Within HSE06, a neutral Ga vacancy (V_{Ga}) (site 2 of 2) in InGa4AlSb6 [Cm, No. 8] (36-site supercell, all Δμ = 0 relative to the elemental phases) (remark: doubtful: it includes the strain energy of another functional's geometry) is found to have an E_f of 2.82 eV. Within PET-OMat-S (machine-learned potential), BaIrAl4 [Pmma, No. 51] is found to have a bulk elastic modulus of 63 GPa. Within PBEsol+DMFT, a (110) slab of IrCoGe2 [Fm-3m, No. 225] (6.3 Å thick film) is found to have a highest long-lived on-site d-electron moment in the paramagnetic (PM) phase of 0.589 μ_B, an instantaneous d-shell moment (maximum over sites) of 1.517 μ_B and a quasiparticle mass enhancement 1/Z of 1.616. NiPt3Ag5 [Imm2, No. 44] was studied in EAM (force field), where its cell volume per atom equals 15.3 Å3/atom. A neutral Te-on-Ge antisite defect (Te_{Ge}) in Ca2SnGeTe4 [P2/m, No. 10] (32-site supercell, all Δμ = 0 relative to the elemental phases) was studied in PET-OMat-S (machine-learned potential), where its E_f equals 1.44 eV. LaNiAu2 [Cmcm, No. 63] was studied in OFR2, where its density of states N(E) averaged over approximately EF ± 0.2 eV equals 0.535 states/eV per atom. A (10-10) slab of La2Fe3 [P-3m1, No. 164] (7.0 Å thick film) was studied in PBEsol, where its γ_surf equals 1.52 J m-2. Ru3Ga2Al [Cmmm, No. 65] was studied in TM (remark: doubtful: it includes the strain energy of another functional's geometry), where its formation energy from the elements equals -0.48 eV per atom. NiRu8 [I4/mmm, No. 139] was studied in WC (remark: doubtful: it includes the strain energy of another functional's geometry), where its formation energy from the elements equals 0.11 eV per atom. Within TM, CoRu3Ni2Ga6 [I4mm] is found to have a density of states N(E) averaged over approximately EF ± 0.4 eV of 0.455 states/eV per atom. Within r2SCAN, Rh3Co2Al5 [P2/m] is found to have an average bond length from Rh to its 8 closest atoms of 2.557 Å. YPdBi2 [P4/nmm] was studied in vdW-DF3-opt2, where its density of states N(E) averaged over approximately EF ± 0.2 eV equals 0.564 states/eV per atom. A neutral Nb-on-Cr antisite defect (Nb_{Cr}) in Nb2Cr3Al [R-3m, No. 166] (24-site supercell, all Δμ = 0 relative to the elemental phases) was studied in SCAN (remark: doubtful: it includes the strain energy of another functional's geometry), where its E_f equals 0.62 eV. Within PBEsol, SrCuZnGe2 [P4/nmm, No. 129] is found to have a bulk elastic modulus of 71 GPa. Within N12, a neutral native Ag interstitial (Ag_{i}) in NiAuAgIn2 [P3m1, No. 156] (30 atoms/cell) is found to have a density of states N(E) averaged over approximately EF ± 0.4 eV of 0.484 states/eV per atom. Within optB86b-vdW, a two-dimensional structure of HfSbTe4 [C2/m, No. 12] (1 monolayer) is found to have a work function φ of 5.38 eV. Within r2SCAN, IrP2 [P2_1/c, No. 14] is found to have a formation energy from the elements of -0.83 eV per atom. Within r2SCAN+rVV10, substitutional Rh on the Mg site (Rh_{Mg}) in MgC2 [P4_2/mnm, No. 136] (1 of 16 replaced) is found to have a total spin moment ms of the cell of 1 μ_B and a max. atomic spin moment ms of 0.702 μ_B. Within HSE06, a neutral K vacancy (V_{K}) (site 2 of 2) in Fischer's salt (K3CoN6O12) (44 atoms/cell) (remark: doubtful: the run may have ended in a false, metastable or unconverged electronic or spin state) is found to have a calculated widest gap in the density of states around EF of 4.011 eV, a calculated highest occupied to lowest unoccupied eigenvalue gap of 0.000 eV and a max. atomic spin moment ms of 0.086 μ_B. TlNiGaF6 [P312, No. 149] was studied in mBEEF, where its calculated widest gap in the density of states around EF equals 3.397 eV and its calculated highest occupied to lowest unoccupied eigenvalue gap equals 3.397 eV. Within r2SCAN+rVV10, a (10-10) slab of MnFeAs [P-62m, No. 189] (10.7 Å thick film) is found to have a work function φ of 4.35 eV. FePt2Ni [C2/m, No. 12] was studied in HSE06, where its net magnetization equals 1.41 Bohr magnetons per atom. Within PBEsol, W4C3 [R-3m, No. 166] is found to have an elastic stiffness c33 of 575.3 GPa, an elastic stiffness c44 of 148.7 GPa, an isotropic Poisson ratio (VRH) of 0.314, a polycrystalline longitudinal elastic wave velocity vl of 5.896 km s⁻¹, a polycrystalline shear wave velocity of 3.071 km s⁻¹ and a Debye characteristic temperature from elastic data of 458.2 K. Within HISS, substitutional W on the vanadium site (W_{V}) in VCr2AlB4 [Pmmm, No. 47] (1 of 4 replaced) is found to have a density of states N(E) averaged over approximately EF ± 0.4 eV of 0.205 states/eV per atom. Within r2SCAN+rVV10, a neutral Te vacancy (Vac_{Te}) (site 2 of 4) in Mo2VReTe8 [Imm2, No. 44] (24-site supercell, all Δμ = 0 relative to the elemental phases) (remark: doubtful: the cell, or its vacuum, may be too small for this result) is found to have an E_f of 1.96 eV. A (10-10) slab of Mg3ZrCu4 [R-3m, No. 166] (5.1 Å thick film) was studied in r2SCAN, where its mean NN distance equals 2.588 Å and its minimum interatomic distance equals 2.456 Å. A neutral Sc vacancy (next to 2 Ge, 6 Ru and 6 Sc) in Sc6Ru5Ge [Immm] (24-atom cell) was studied in PBEsol, where its density of states N(E) averaged over approximately EF ± 0.4 eV equals 0.584 states/eV per atom. Substitutional Lu on the Ca site (Lu_{Ca}) in CaHfSiO5 [C2/c, No. 15] (doped with 25% lutetium) was studied in DD-r2SCANH, where its calculated widest gap in the density of states around EF equals 6.995 eV and its calculated highest occupied to lowest unoccupied eigenvalue gap equals 0.000 eV. Within r2SCAN+rVV10, a (100) slab of KLiCrO4 [I-4, No. 82] (11.0 Å thick film) is found to have an ionisation energy of 5.76 eV. CdZn2O3 [Cmc2_1, No. 36] was studied in PBEsol (remark: doubtful: the gap is so narrow that the bands may be inverted), where its directional harmonic mean hole mass ⟨1/mh*⟩⁻¹ equals 0.172 m₀. Within PBEsol+DMFT, the (100) surface of La5NiTe2 [Pbam] (8.1 Å film) is found to have a highest long-lived on-site d-electron moment in the paramagnetic (PM) phase of 0.082 μ_B, an instantaneous d-shell moment (maximum over sites) of 1.057 μ_B and a quasiparticle mass enhancement 1/Z of 1.031. Au8CdInSb6 [Immm, No. 71] was studied in r2SCAN (remark: doubtful: the k-mesh, or the interpolation on it, may be too coarse), where its lattice constant a equals 7.867 Å, its lattice parameter b equals 8.184 Å and its c-axis length equals 11.40 Å.